crystal, system, theory, net Bader charge on the reacting Cl atom at the saddle point [e], net Bader charge on the reacting H atom at the saddle point [e], net Bader charge on the reacting O atom at the saddle point [e], net Bader charge on the reacting N atom at the saddle point [e]
MgCl2(10-14), "ligand transfer Cl* + Hacnac → acnac* + HCl (acnac = 4-iminopent-2-en-2-olate), which hands acnac to a top Mg atom (originally bonded to 5 Cl), 1.56 nm² cell", r2SCAN+rVV10, -0.39, 0.35, -1.35, -1.42